Computed values

compound & symmetry & system & method & remark & E$_{f}$ [eV] \\
\hline
intermetallic TiW & Pm-3m & neutral W antisite on the Ti site, 32-atom cell, Ti-rich & MACE-MPA-0 (machine-learned potential) & - & -1.01 \\
magnesium zinc oxide (MgZn$_{2}$O$_{3}$) & Cm & neutral Mg-site vacancy (site 1 of 2), 36-atom cell, from the pure elements & GGA-PBEsol & - & 8.24 \\
PdNiGeSi & P21/m & neutral Ge vacancy, 32-atom cell, from the pure elements & PET-OMat-S (machine-learned potential) & - & 1.20 \\
BiSbSeTe$_{2}$ & Cm & neutral Se-site vacancy (6-fold site), 30-atom cell, from the pure elements & LDA & doubtful: it includes the strain energy of another functional's geometry & 2.20 \\
Zr$_{5}$C$_{2}$N$_{3}$ & R-3m & neutral Zr-site vacancy (site 3 of 3), 40-atom cell, from the pure elements & GGA-PBE & - & 3.54 \\
AgFeGa4Se8 & C2 & neutral Fe interstitial, 28-atom cell, from the pure elements & r²SCAN & doubtful: it includes the strain energy of another functional's geometry & -0.72 \\
niobium molybdenum nitride (NbMoN$_{2}$) & P-6m2 & neutral N-site vacancy, 36-atom cell, from the pure elements & SevenNet-0 (machine-learned potential) & - & 0.52 \\
BaCd$_{2}$CSe & P3m1 & neutral Se antisite on the Cd site (7-fold site), under -1% of biaxial strain in the (0001) plane (on the ordered crystal's own axes), 30-atom cell, from the pure elements & MACE-MPA-0 (machine-learned potential) & - & -1.02 \\
alpha-quartz silica & - & neutral O-site vacancy, 27-atom cell, Si-rich & MACE-MPA-0 (machine-learned potential) & - & 1.54 \\
CdAlInTe4 & I-4 & neutral Cd vacancy, 35-atom cell, from the pure elements & MACE-MPA-0+D3(BJ) (machine-learned potential) & - & 1.74 \\
cubic strontium titanate & - & neutral Ti antisite on the Sr site, 40-atom cell, from the pure elements & r²SCAN & doubtful: it includes the strain energy of another functional's geometry & 4.43 \\
lutetium yttrium nitride (Lu$_{2}$YN$_{3}$) & Immm & neutral N-site vacancy (site 1 of 2), 30-atom cell, from the pure elements & PET-MAD-S 1.6 (machine-learned potential) & - & 4.90 \\
GeSiO4 & P21 & neutral F interstitial, 24-atom cell, from the pure elements & GGA-PBE & doubtful: it includes the strain energy of another functional's geometry & 0.46 \\
indium aluminum oxide (InAlO$_{3}$) & R32 & neutral O-site vacancy (2-fold site), 40-atom cell, from the pure elements & SevenNet-0 (machine-learned potential) & - & 4.74 \\
hafnium zirconium titanium oxide (HfZrTi$_{2}$O$_{8}$) & I-4 & neutral Ti-site vacancy (site 1 of 2), 24-atom cell, from the pure elements & GGA-PBEsol & doubtful: it includes the strain energy of another functional's geometry & 15.31 \\
ThAgPO & P4/nmm & neutral Th-site vacancy, 32-atom cell, from the pure elements & r²SCAN & - & 8.16 \\